Eu2Zn11Ga6 (R-3m) | PBE+U | total magnetic moment per atom: 0.0 μB/atom
NaLaRu2O6 (Amm2), +3% biaxial strain in the (001) plane | DFT (r2SCAN) | total magnetic moment per atom: 0.3 μB/atom
MnFe5Ni6 (P4/mmm) | DFT (LDA) | total magnetic moment per atom: 1.3 μB/atom
SnMn3N (No. 221) | SCAN | total magnetic moment per atom: 2.1 μB/atom [experiment: SnMn3N (perovskite, Pm-3m): saturation moment per atom 0.396 μB (ferromagnetic, per Mn atom)]
GeCrTe3, 2D sheet, in-plane strain: +4%, biaxial | DFT (PBE) | total magnetic moment per atom: 0.6 μB/atom
MoWNb2O8 (No. 12), (100) plane strained biaxially by +2.4% | RPBE+U | total magnetic moment per atom: 0.1 μB/atom
TiNiPr2O6 (No. 225) | PBEsol+U | total magnetic moment per atom: 0.6 μB/atom
VCo2Li3O6 (No. 12) | DFT (PBEsol) | total magnetic moment per atom: 0.2 μB/atom
Co4N (tetracobalt nitride) (No. 221), ferromagnetic order | r2SCAN+rVV10 | total magnetic moment per atom: 1.3 μB/atom
InCo6ScN2 (No. 123), (001) plane strained biaxially by -1% | DFT (PBEsol) | total magnetic moment per atom: 0.5 μB/atom
BiMn2Br (No. 156), at the lattice parameters of Mn2BiCl | PBE+U | total magnetic moment per atom: 0.0 μB/atom
NbTiO4 (No. 119) | DFT (PBE) | total magnetic moment per atom: 0.1 μB/atom
SmSbTe (P4/nmm) | SCAN | total magnetic moment per atom: 1.8 μB/atom
FeAl3La4O12 (No. 229), (001) plane strained biaxially by +1.2% | DFT (PBE) (remark: doubtful) | total magnetic moment per atom: 0.1 μB/atom
CoEu3O4 (No. 221) | PBEsol+U | total magnetic moment per atom: 2.8 μB/atom
BiMnBO4 (No. 64) | DFT (r2SCAN) | total magnetic moment per atom: 0.0 μB/atom